Calculated properties

Sc₆CO₂N₂ in C2/m; r²SCAN; field gradient Vzz (C) 0.59 ×10²¹ V/m²; field gradient's asymmetry (C) 0.55; field gradient Vzz (O) -0.80 ×10²¹ V/m²; field gradient's asymmetry (O) 0.30; quadrupole coupling size (O) 0.495 MHz; highest NQR line (O) 0.146 MHz
KCmCl₄ in P1̄; r2SCAN+rVV10; field gradient Vzz (K) -0.72 ×10²¹ V/m²; field gradient's asymmetry (K) 0.79; quadrupole coupling size (K) 1.04 MHz; highest NQR line (K) 0.573 MHz
Ca₂FeNb₂O₈ in C2/c; r2SCAN+U; field gradient Vzz (Nb) 4.02 ×10²¹ V/m²; field gradient's asymmetry (Nb) 0.19; quadrupole coupling size (Nb) 31.1 MHz; highest NQR line (Nb) 5.17 MHz
Ca₃Ni₇Al₂ in R3̄m; r²SCAN; field gradient Vzz (Al) -2.80 ×10²¹ V/m²; field gradient's asymmetry (Al) 0.00; quadrupole coupling size (Al) 9.91 MHz; highest NQR line (Al) 2.97 MHz